Calculated properties

optB86b-vdW on r2SCAN geometries predicts that osmium diffusion by exchange with a vacancy in cubic hafnium(IV) carbide (space group Fm-3m, No. 225) (on Hf's site, paired with a vacancy of Hf) (remark: the same calculation in r2SCAN missed its lab check; a lower path may be missing) has an extrinsic diffusion activation energy (fixed vacancy concentration) of 3.82 eV.
r2SCAN gives bismuth diffusion by exchange with a vacancy in hexagonal molybdenum monocarbide (space group P-6m2, No. 187) (on C's site, paired with a vacancy of C) (remark: this method missed its lab check) an extrinsic diffusion activation energy (fixed vacancy concentration) of 3.28 eV.
r2SCAN predicts that silicon diffusion by exchange with a vacancy in cubic columbium carbide (space group Fm-3m, No. 225) (on Nb's site, paired with a vacancy of Nb) (remark: this method missed its lab check) has an extrinsic diffusion activation energy (fixed vacancy concentration) of 3.78 eV.
optB86b-vdW on r2SCAN geometries gives Y migration by the vacancy mechanism in TiSi2 (space group Cmcm) (on Ti's site, paired with a vacancy of Ti, axes a < c < b) (remark: the same calculation in r2SCAN missed its lab check; an upper bound) an extrinsic diffusion activation energy (fixed vacancy concentration) of 5.35 eV.
optB86b-vdW on r2SCAN geometries gives niobium diffusion by exchange with a vacancy in trigonal tungsten hemicarbide (space group P-31m, No. 162) (on W's site, paired with a vacancy of W) (remark: the same calculation in r2SCAN missed its lab check) an extrinsic diffusion activation energy (fixed vacancy concentration) of 2.99 eV.
RPBE on r2SCAN geometries gives zinc diffusion by exchange with a vacancy in cubic TiRu (space group Pm-3m, No. 221) (on Ti's site, paired with a vacancy of Ti) (remark: the same calculation in r2SCAN missed its lab check; may not be converged with the cell's size; an upper bound) an extrinsic diffusion activation energy (fixed vacancy concentration) of 2.75 eV.
RPBE on r2SCAN geometries predicts that iron diffusion by exchange with a vacancy in cubic AlOs (space group Pm-3m, No. 221) (on Al's site, paired with a vacancy of Al) (remark: the same calculation in r2SCAN missed its lab check) has an extrinsic diffusion activation energy (fixed vacancy concentration) of 4.09 eV.
RPBE on r2SCAN geometries predicts that Sb migration by the vacancy mechanism in WSi2 (space group I4/mmm) (on Si's site, paired with a vacancy of Si) (remark: the same calculation in r2SCAN missed its lab check; may not be converged with the cell's size) has an extrinsic diffusion activation energy (fixed vacancy concentration) of -0.02 eV.
PBEsol on r2SCAN geometries predicts that iridium diffusion by exchange with a vacancy in hexagonal tantalum(III) nitride (space group P-6m2, No. 187) (on Ta's site, paired with a vacancy of Ta) (remark: the same calculation in r2SCAN missed its lab check; may not be converged with the cell's size) has an extrinsic diffusion activation energy (fixed vacancy concentration) of 2.43 eV.
RPBE on r2SCAN geometries gives diffusion of the Sn_N-V_N complex in tetragonal TaTiN2 (space group I4_1/amd, No. 141) (an ordered alloy) (remark: the same calculation in r2SCAN missed its lab check) an extrinsic diffusion activation energy (fixed vacancy concentration) of 1.47 eV.